DFT results

crystal  symmetry  system  functional  remark  result
F on O's site in amorphous Ga-Zn oxide (Ga:Zn = 1:5)  -  at an O site originally bonded to Zn at 1.90 Å, Zn at 1.95 Å, Zn at 1.99 Å, Zn at 2.06 Å  DD-PBE0  a learned potential made the glass; not checked against measurements; one site in one model; includes a lasting rearrangement of the glass  (+/-) defect level below the bottom of the conduction band 0.11 eV
Al$_{7}$BN$_{8}$  Cm  Ga$_{\mathrm{Al}}$ center, chemically ordered alloy, 4b site, 4 N neighbors, mean bond length 1.90 Å  r2SCAN with HSE06 band edges  a charge may not be stable; the host's gap may be too narrow  (2+/+) defect level above the top of the valence band 0.65 eV; (2+/+) defect level below the bottom of the conduction band 4.44 eV; (+/0) defect level above the top of the valence band 0.72 eV; donor ionization energy (+/0) 4.36 eV